DFT results

When the point defect Ga_Sc in C-type scandium(III) oxide (Wyckoff 8a site, 6-fold coordinated by O, mean neighbour distance 2.12 Å) is calculated with HSE06, the d_min(Ga–O), q = 0 is 2.04 Å, the off-centre displacement of the Ga atom at charge 0 is 0.00 Å, the d_min(Ga–O), q = -2 is 2.37 Å and the off-centre displacement of the Ga atom at charge -2 is 0.26 Å.